| Crystal | Symmetry | System | Functional | ρ0 × λ (∥ c) [10⁻¹⁶ Ω m²] |
|---|---|---|---|---|
| tetragonal LaCoGa3 | I4mm | lattice fixed to that of LaCoSi3 | PBEsol | 18.75 |
| Mg3Cu2 | P-3m1 | - | r2SCAN | 8.158 |